Simulation summary

crystal; symmetry; system; functional; remark; result
In3PSb2; Cm; (010) surface, 20.1 Å film; HSE12s; -; calculated energy gap 0.80 eV
Mo2SSeTe2; -; Cl substituting for Se in a sheet, 1 in 6; r²SCAN+D3(BJ)-ATM; doubtful: it includes the strain energy of another functional's geometry; ΔE_sub 0.73 eV
PuSe; Fm-3m; W substituting for Pu, 1 in 16; vdW-DF2; doubtful: it includes the strain energy of another functional's geometry; ΔE_sub 5.18 eV
Ba3Ge4; Immm; (100)-oriented surface, film 4.2 angstroms in thickness; PBEsol; -; surface energy γ 0.61 J/m²
Ti10VSb5; C2; v_Sb^× (next to 8 Ti and 2 V), 32-atom supercell; r²SCAN; -; "average outward breathing displacement of the defect's nearest neighbours -0.246 Å; largest host-atom relaxation distance 1.065 Å"
RuNiCu8Al2; P3m1; Au_Ni, sublattice concentration 1/4; r²SCAN; -; ΔE_sub 0.48 eV
VRh3; P63/mmc; v_Rh^×, 24-atom simulation cell, V-rich chemical potentials; MACE-MPA-0 (machine-learned potential); -; E_form 1.69 eV
SnSi5C6; C222; P_C (next to 4 Si), sublattice concentration 1/12; HSE06; -; "calculated widest gap in the density of states around E_F 1.513 eV; calculated electronic gap between occupied and empty levels 0.000 eV"
SiC; Imm2; -; AM05; -; electronic DOS in a window of about ±0.4 eV centered on the Fermi energy 0.202 states/eV per atom
Cu2HgSiS4; Pmn21; Se_Hg, sublattice concentration 1/4; r²SCAN+D3(BJ)-ATM+SOC; doubtful: it includes the strain energy of another functional's geometry; ΔE_sub 2.20 eV
HfRhCoIn; I-4m2; Cu_Rh, sublattice concentration 1/8; N12; -; "electronic DOS in a window of about ±0.4 eV centered on the Fermi energy 0.592 states/eV per atom; total spin magnetic moment of the cell 0.033 Bohr magnetons; largest local spin magnetic moment μ_spin 0.889 Bohr magnetons"
AuAgCuIn3; C2/m; (110)-oriented surface, film 14.1 angstroms in thickness; GAM; -; workfunction 4.02 eV
Fe13Co3; P4/mmm; V_Fe^× (site 1 of 4), 32-atom simulation cell, Fe-rich chemical potentials; BEEF-vdW; doubtful: it includes the strain energy of another functional's geometry; E_form 2.05 eV
Sc4ZrRu5; P4/mmm; (110)-oriented surface, film 9.0 angstroms in thickness; v2-sregTM; -; electronic DOS in a window of about ±0.2 eV centered on the Fermi energy 0.933 states/eV per atom
Ti2Pt3Zn2; R-3m; (0001)-oriented surface, film 6.6 angstroms in thickness; LDA; -; calculated energy gap 0.00 eV
Hf3Ti2Se9Te; P3m1; V_Se^× (site 1 of 9), 45-atom supercell, referenced to the pure elements; PET-OMat-S (machine-learned potential); doubtful: it includes the strain energy of another functional's geometry; E_form 2.99 eV
GaAlP2; C2/m; -; r²SCAN; -; V/N 20.7 Å³/atom
ZnP2; Pna21; (100)-oriented surface, film 9.2 angstroms in thickness; HISS; -; electron affinity (EA) 3.25 eV
Y2Cu6Al; P-3m1; Sc substituting for Y, 1 in 6; r²SCAN; -; "a-axis length 5.386 Å; lattice parameter c 5.618 Å; ⟨d_NN⟩ (dopant site, 18-fold coordination) 3.122 Å; relative variation of the volume per atom -1.546 %"
Hf2Nb2CN2; C2; P_C, sublattice concentration 1/5; r²SCAN; -; electronic DOS in a window of about ±0.4 eV centered on the Fermi energy 0.406 states/eV per atom
Ir3Ni; Pmmm; (110)-oriented surface, film 4.4 angstroms in thickness; HSE06; doubtful: it includes the strain energy of another functional's geometry; surface energy γ 2.52 J/m²
Ru3Ga2Al; Cmmm; (010)-oriented surface, film 19.0 angstroms in thickness; PET-OMat-S (machine-learned potential); -; surface energy γ 1.60 J/m²
MnGaGe; P4/nmm; Re_Mn, sublattice concentration 1/8; r²SCAN; -; "electronic DOS in a window of about ±0.4 eV centered on the Fermi energy 0.393 states/eV per atom; DOS spin polarization near E_F 12.76 %; total spin magnetic moment of the cell 19.09 Bohr magnetons; largest local spin magnetic moment μ_spin 3.148 Bohr magnetons"
ordered CsCl0.75Br0.25; I4/mmm; -; MACE-MPA-0 (machine-learned potential); -; "stiffness matrix element C44 3.52 GPa; isotropic Poisson ratio (VRH) 0.315; speed of sound (longitudinal, polycrystalline) 2.464 km s⁻¹; S-wave velocity of the polycrystalline material 1.281 km s⁻¹; Debye temperature from elastic constants 119.8 K"